LAK on r²SCAN geometries gives a Zn atom (with a share of the trapped electrons; neighbours O at 1.98, 2.01 and 2.08 Å; nearest metal Ga at 2.50 Å; 1.42 Å from the defect) at an O vacancy holding one H (charge -1; as H on metal; the missing O was bonded to 2 Ga and 1 Zn; nearest metals Zn at 1.4 Å, Ga at 1.4 Å, Ga at 2.0 Å, Zn at 3.4 Å and Zn at 3.7 Å) in amorphous phase of InGaZnO4 (3 K/ps quench) (remark: such values missed their lab check; a learned potential made the glass; it may ionize in a larger cell; metals trap two of the electrons, and in HSE06 such forms are almost never as stable as charge +1) a ⁶⁷Zn quadrupole coupling C_Q (eQV_zz/h) of -14.2 MHz and a η (EFG) of 0.21.